Task: estimate the r2SCAN+rVV10 result for the (001) surface of ZrNiGe (Pnma) (10.9 Å film).
Answer: average DOS within approximately ±0.2 eV of the Fermi level 0.596 states/eV per atom

Q: What does r2SCAN give for a (110) slab of tetragonal FeMo2Ta3 (No. 123) (4.5 Å thick film)?
A: The average DOS within approximately ±0.2 eV of the Fermi level is 0.941 states/eV per atom, the DOS spin polarization near E_F is -25.42 % and the maximum site-projected spin moment is 2.424 μ_B.